CH3CH2I(ads) on PhEt/Ru(0001) (PhEt coverage 1.3 nm⁻²) (1.59 nm² cell, PhEt: ethylbenzene) was studied in r²SCAN+rVV10//rev-vdW-DF2 (remark: the same calculation in rev-vdW-DF2 missed its lab check on clean surfaces), where its surface binding energy of the adsorbate, E_b (negative if bound) equals -1.41 eV.

H2 on the Ir(111) surface at a hexafluoroacetylacetonate precoverage of 2.5 nm⁻² (1.61 nm² cell, hfac: hexafluoroacetylacetonate) was studied in RPBE//rev-vdW-DF2 (remark: the same calculation in rev-vdW-DF2 missed its lab check on clean surfaces; an adsorbed state may be short-lived; only a state on top of the layer, and a chemisorbed one may have been missed; it may split as it lands), where its surface binding energy of the adsorbate, E_b (negative if bound) equals 0.00 eV.